Ba3Nb2O18P4 (P-1), fluorine at the oxygen position (FO), Wyckoff position 2i (0.23, 0.57, 0.6) by r2SCAN with HSE06 band edges -> unpaired electrons (charge +1) 0.00, unpaired electrons (charge 0) 1
W3TeO12 (P1), (100) surface, terminated by 2 O over O and 2 W, from the bulk band edges by DFT (r2SCAN) -> ionization energy 9.17 eV
MgCa3O4 (Pmmm), (010) surface, terminated by CaMgO2 over Ca2O2, from the bulk band edges by DFT (r2SCAN) -> electron affinity 0.47 eV
Ag3CuIn4Te8 (P-4), (110) surface, ending in Te over Ag2In2Te2, from the bulk band edges by hybrid DFT (HSE06) -> ionization energy 5.38 eV
yttrium carbodiimide (Y2(CN2)3) (C2/m), neutral carbon-site vacancy (VC), Wyckoff 4i, x = 0.33, y = 0, z = 0.91, carbon-rich growth by DFT (r2SCAN) -> defect formation energy 3.34 eV
wurtzite AlN (P63mc), B on Al's site next to Ga on Al's site by hybrid DFT (HSE06) -> binding energy (positive if they attract) (B_Al(+1) + Ga_Al(0) → B_Al–Ga_Al(+1)) 0.06 eV, binding energy (positive if they attract) (B_Al(0) + Ga_Al(0) → B_Al–Ga_Al(0)) 0.07 eV
cubic Sc2O3 (Ia-3), (110) surface, ending in Sc over 3 O, from the bulk band edges by DFT (r2SCAN) -> electron affinity 1.32 eV
Y2CdGe2 (P4/mbm), (100) surface, ending in half a plane of Cd over Ge by DFT (r2SCAN) -> work function 4.01 eV
foordite tin niobate, indium at the tin position (InSn) by r2SCAN with HSE06 band edges -> zero phonon line (hole capture at charge -1) 1.34 eV, relaxation energy (hole capture at charge -1) 0.70 eV, mean phonon energy (hole capture at charge -1) 44 meV, lower bound on the Huang Rhys factor (hole capture at charge -1) 16.0, classical barrier to nonradiative capture (hole capture at charge -1) 0.14 eV, emission peak if radiative (hole capture at charge -1) 0.64 eV
chalcopyrite GaInSb2, (101) surface, terminated by half a plane of Sb over In, from the bulk band edges by r2SCAN+rVV10 -> electron affinity 4.23 eV
UOIBr (Pc) by r2SCAN+rVV10 -> theoretical layer band gap 0.52 eV, theoretical layer band gap with spin-orbit coupling 0.32 eV
Cu2MgSiSeS3 (Pmn21), random substitutional alloy by hybrid DFT (HSE06) -> theoretical band gap 2.80 eV